Calculated properties

r2SCAN meta-GGA gives an O atom (bonded to 2 In and 1 Ga; 2.28 Å from the defect) at an O vacancy (charge +2; the missing O was bonded to 2 In, 1 Ga and 1 Zn; nearest metals Ga at 2.3 Å, In at 2.3 Å, In at 2.5 Å, Zn at 2.7 Å and In at 3.6 Å) in amorphous indium gallium zinc oxide with an atomic ratio of In:Ga:Zn = 4:1:1 (remark: such values missed their lab check; a learned potential made the glass; includes a lasting rearrangement of the glass) a nuclear quadrupole coupling constant C_Q of ¹⁷O of 6.50 MHz and an electric-field-gradient (EFG) asymmetry η of 0.29.
rev-vdW-DF2 predicts that the reaction W(N(CH3)2)2* → W(CH3NCH2)(N(CH3)2)* + H* on W(110) (remark: this method puts whole depositions too far uphill) has a ΔE_rxn (species adsorbed separately) of -0.71 eV.
r2SCAN meta-GGA gives a Zn atom (neighbours O at 1.93, 1.98 and 2.00 Å; H at 1.68 Å; nearest metal Ga at 2.95 Å; 1.68 Å from the defect) at an O vacancy holding one H (charge 0; as H on metal; the missing O was bonded to 1 Ga and 3 Zn; nearest metals Ga at 1.6 Å, Zn at 2.0 Å, Zn at 2.1 Å, Zn at 2.8 Å and Ga at 3.2 Å) in a-GaZnO (Ga:Zn = 1:5) (remark: a learned potential made the glass; this form is never the stable one in HSE06) a N_s↑ − N_s↓ in the atom's PAW sphere of 0.018 electrons, a p-projected spin density integrated over the atomic PAW sphere of 0.027 electrons and a n_d↑ − n_d↓ in the atom's PAW sphere of 0.012 electrons.
transition-state theory on HSE06-D3(BJ)//r²SCAN+rVV10 gives the reaction O-H* + HfCp(NMe2)3 → O-Hf(C5H5)(NMe2)2* + HNMe2 (HfCp(NMe2)3 = (cyclopentadienyl)tris(dimethylamido)hafnium) at a full inhibitor layer of (dimethylamino)trimethylsilane (bound by SiMe3(NMe2) + H* → SiC3H9* + C2H7N; 2.8 per nm²) on amorphous SiO₂ surface with an OH density of 4.1 nm⁻² (1.45 nm² cell, gas at 10 Pa) (remark: not checked against measurements; from a constrained structure, not a true saddle; one patch of a glass that a learned potential made; the slab has a lower form; with estimated vibrations) an Arrhenius activation energy E_a with the adsorbed state as initial state, T = 250 °C of 2.42 eV, a log10 of the forward rate constant from the adsorbed state (s⁻¹) at 250 °C of -13.1 and a log10 γ (γ = reaction probability per collision) at 250 °C of -26.7.
LAK on r²SCAN geometries gives an In atom (bonded to 6 O; 3.95 Å from the defect) at interstitial H (charge -1; as H on metal; nearest metals Ga at 1.6 Å, Zn at 1.7 Å, In at 3.3 Å, Ga at 3.4 Å and In at 3.4 Å) in amorphous InGaZnO4 of low density (5.24 g/cm³) (remark: such values missed their lab check, which had only other elements; a learned potential made the glass; usually not the lowest form at this charge) an indium-115 quadrupolar coupling C_Q of -323 MHz.
transition-state theory on rev-vdW-DF2//r²SCAN+rVV10 gives the reaction MoOCl4 → MoOCl3* + Cl* at a full inhibitor layer of aniline (bound by aniline → C6H6N* + ½ H2; 2.6 per nm²), less one molecule per cell, on bare Mo(110) (1.54 nm² cell, gas at 10 Pa) (remark: not checked against measurements; its electronic state is in doubt; the product can fall back, so it assumes a further step that takes 1 s; with estimated vibrations) a log10 of the site-normalized net reaction rate in s⁻¹ at 250 °C, with competing channels neglected of 2.5, a log10 of the site-normalized net reaction rate in s⁻¹ at 400 °C, with competing channels neglected of 2.0 and a log10 of the site-normalized net reaction rate in s⁻¹ at 550 °C, with competing channels neglected of 1.6.
r2SCAN meta-GGA gives WSi₂ (tungsten silicide) (I4/mmm, tetragonal) (C11b structure, in tension along [001], other stresses relaxed) (remark: past the first instability in r2SCAN) a volume change at 10% tensile strain of 6.6 %, a volume change at 12.5% tensile strain of 8.2 %, a volume change at 15% tensile strain of 9.8 %, a volume change at 17.5% tensile strain of 11.6 % and a volume change at 20% tensile strain of 13.4 %.
r2SCAN meta-GGA predicts that a substitutional Sb impurity at the As site (SbAs) in zincblende aluminium arsenide (F-43m, cubic) (neutral) has an isotropic on-site force constant of Sb of 11.2 eV/Å².
r²SCAN with HSE06 band edges predicts that interstitial B in HfZrO4 (Cmmm) (remark: a lower state may be missing; the carriers may be the host's own; a charge may not be stable; the host's gap may be too narrow; the carriers probably lie mostly on the host's atoms) has a (−3/−4) level relative to the valence band maximum of 4.81 eV and a (−3/−4) level's depth below the conduction band minimum of 0.49 eV.
HSE06 on r²SCAN+rVV10 geometries gives Pca2₁ Hf₀.₅Zr₀.₅O₂ with 3.12% Ce on the cation sites (stress-free, one quasi-random Zr16Hf15CeO64 cell, uniform polarization reversal with oxygen crossing the cation planes, through Pbcm) a theoretical bandgap (at the transition state) of 4.0 eV.
optB88-vdW//rev-vdW-DF2 predicts that the reaction CHCHCHC* → CCHCHC* + H* on Ir(111) (remark: not checked against measurements) has a ΔE_rxn (species adsorbed separately) of -0.21 eV.
r²SCAN on HSE06 geometries gives the Ga vacancy (VGa) in 3C-gallium(III) phosphide (charge -2, spin 1/2, about C3v symmetry, nucleus: P with 3 Ga at 2.35 to 2.36 Å, with the most spin) (remark: the isotropic part lacks core polarization) a ³¹P isotropic hyperfine interaction a_iso of 538 MHz and a ³¹P anisotropic hyperfine coupling constant b (A∥ = a + 2b) of 195 MHz.